Calculated properties

the gas-phase dissociative electron attachment e⁻ + AlMe(OMe)2 → Al(OMe)2 + CH3⁻ | ωB97M-V//ωB97X-D3(BJ) (remark: not checked against measurements) | thermodynamic energy threshold E_thr at 0 K 3.67 eV
gas-phase dissociative electron attachment e⁻ + Zn(tBu) → Zn + tBu⁻ | B2GP-PLYP-D3(BJ)//ωB97X-D3(BJ) (remark: not checked against measurements) | thermodynamic energy threshold E_thr at 0 K 0.41 eV
gas-phase electron-impact dissociative ionization Ga(O₂CH) + e⁻ → O₂CH⁺ (rearranged) + Ga + 2e⁻ | CCSD(T)//ωB97X-D3(BJ) (remark: not checked against measurements) | thermodynamic energy threshold E_thr at 0 K 12.31 eV
Cl-atom loss on electron ionization of gaseous MoCl₃Br (products: MoCl₂Br⁺ + Cl + 2 e⁻) | PBE0-D3(BJ)//ωB97X-D3(BJ) (remark: not checked against measurements) | thermodynamic energy threshold E_thr at 0 K 12.30 eV
electron-impact ion-pair formation from gas-phase AlH(NiPr₂) giving Al(NiPr₂)⁺ and H⁻ | ωB97M-V//ωB97X-D3(BJ) (remark: not checked against measurements) | thermodynamic energy threshold E_thr at 0 K 8.31 eV
the gas-phase dissociative ionization e⁻ + SbEtCl2 → SbEtCl + Cl⁺ + 2 e⁻ | PBE0-D3(BJ)//ωB97X-D3(BJ) (remark: not checked against measurements) | thermodynamic energy threshold E_thr at 0 K 16.44 eV
the gas-phase dissociative ionization e⁻ + ZnMe2(PH3) → ZnMe2 + PH3⁺ + 2 e⁻ | B2GP-PLYP-D3(BJ)//ωB97X-D3(BJ) (remark: not checked against measurements) | thermodynamic energy threshold E_thr at 0 K 9.75 eV
gas-phase dissociative ionization e⁻ + AlMe(NH3) → Al(NH3) + CH3⁺ + 2 e⁻ | ωB97M-V//ωB97X-D3(BJ) (remark: not checked against measurements; a structure keeps a stray imaginary mode) | thermodynamic energy threshold E_thr at 0 K 12.79 eV
reaction TeF₆(g) + e⁻ → TeF₅⁻(g) + F(g) | ωB97M-V//ωB97X-D3(BJ) (remark: not checked against measurements) | thermodynamic energy threshold E_thr at 0 K -1.11 eV
gas-phase dissociative electron attachment e⁻ + PH(NHMe)2 → PH(NHMe) + NHMe⁻ | PBE0-D3(BJ)//ωB97X-D3(BJ) (remark: not checked against measurements) | thermodynamic energy threshold E_thr at 0 K 2.73 eV
the gas-phase dissociative electron attachment e⁻ + WO2H → W(O)H + O⁻ | PBE0-D3(BJ)//ωB97X-D3(BJ) (remark: not checked against measurements) | thermodynamic energy threshold E_thr at 0 K 5.80 eV
the gas-phase ion-pair formation e⁻ + SnF(OH)2 → Sn(OH)2⁺ + F⁻ + e⁻ | B2GP-PLYP-D3(BJ)//ωB97X-D3(BJ) (remark: not checked against measurements) | thermodynamic energy threshold E_thr at 0 K 8.93 eV
gas-phase dissociative ionization e⁻ + HiPr-amd → CH3CHNC(CH3)NHCH(CH3)2 + CH3⁺ + 2 e⁻, parent molecule: N,N'-diisopropylacetamidine | PBE0-D3(BJ)//ωB97X-D3(BJ) | thermodynamic energy threshold E_thr at 0 K 12.99 eV
gas-phase reaction e + GeOI₂ → GeOI⁺ + I + 2e with rearrangement of the fragment ion | B2GP-PLYP-D3(BJ)//ωB97X-D3(BJ) (remark: not checked against measurements) | thermodynamic energy threshold E_thr at 0 K 10.33 eV
MoF₃Cl₂ + Cl⁻ channel of DEA to gaseous MoF₃Cl₃ | ωB97M-V//ωB97X-D3(BJ) (remark: not checked against measurements) | thermodynamic energy threshold E_thr at 0 K -2.26 eV
gas-phase dissociative electron attachment e⁻ + GaMe2(NCO) → GaMe2 + NCO⁻ | B2GP-PLYP-D3(BJ)//ωB97X-D3(BJ) (remark: not checked against measurements) | thermodynamic energy threshold E_thr at 0 K 1.24 eV